Calculated properties

crystal & case & theory & remark & shortest Si-N distance from the antisite atom [Å] & shortest Si-Si distance from the antisite atom [Å] & Bader charge of the Si antisite atom [e] & Hirshfeld magnetic moment of the Si antisite atom [μB] & Voronoi volume of the Si antisite atom [Å³] \\
\hline
Si substituting for Co at the coincidence interface of B20 CoSi(001) with N-terminated TiN(111) & most stable site, antisite density one per 1.15 nm², cells matched 6:15 at the surfaces, in-plane twist 0°, TiN strains 1.5% and -2.4% & r2SCAN & an idealized interface, with no sites tried inside the TiN; may not be fully relaxed; the host has moments that may be an artifact; the interface was relaxed in a higher electronic state & 1.75 & 2.36 & 0.89 & 0.01 & 11.2 \\